Simulation summary

monoclinic HfO$_{2}$, interstitial Co (Co$_{\mathrm{i}}$), spin magnetic moments of 2 and 1 μB in charge states +1 and 0, respectively, metastable in charge state 0 | HSE (remark: the host also self-traps holes; such values missed their lab check) | 0 K emission peak width (FWHM) for capture of a VBM hole by the 0 charge state: 0.44 eV